Compound & System & Method & Remark & Result \\
\hline
the aqueous cleavage of the Si-Si bond of Si(SiH3)(PH2)(OH)-SiH3 (a cluster model of silicon with phosphorus) by F⁻ & 3 further explicit waters, etchant at 1 mol/L, associative path & ωB97M-V/SMD//B3LYP-D4 & this method missed its lab check & ΔG of the product complex vs. separated reactants (25 °C) -63.3 kJ/mol \\
product adduct in the gas-phase ligand-exchange reaction of WF₆ with AlH(CH₃)₂ to give WHF₅ and Al(CH₃)₂F & multiplicity: singlet & ωB97M-V//ωB97X-D3(BJ) & not checked against measurements & enthalpy relative to the separated reactants at 298 K -153.3 kJ/mol \\
amorphous Ta₂O₅ with a surface OH density of 4.7 nm⁻² & band of the bend of OH bonded to Ta (the 2nd highest in wavenumber of 3 such; 2 modes per cell), computational cell 1.3 nm² in area & r2SCAN+rVV10 & such values missed their lab check in r2SCAN+rVV10; one small patch, and a learned potential made the glass & harmonic vibrational frequency (intensity-weighted average) 610 cm^-1; ω_harm (D in place of H) 489 cm^-1 \\
amorphous multicomponent oxide with In, Ga and Zn cations in a mole ratio of 2:3:1 & O atom (bonded to 2 In and 2 Ga at 1.91 to 2.36 Å), defect-free, melt-quenched sample 2 & DFT-r2SCAN & such values missed their lab check; a learned potential made the glass & ¹⁷O quadrupolar coupling constant C_Q 3.30 MHz; electric-field-gradient (EFG) asymmetry η 0.64 \\